| crystal | symmetry | system | functional | D(E) averaged from about 0.4 eV below to about 0.4 eV above E<sub>F</sub> [states/eV per atom] |
|---|---|---|---|---|
| Y5O7 | C2/m | +3% uniaxial strain along [010] | WC | 0.155 |